Simulation summary

Calculations on amorphous Se81Si19 with a learned potential yield a volumetric mass density of 3.514 g/cm^3, an atomic density (N) of 30.53 atoms/nm³ and an average coordination number Z of 2.381.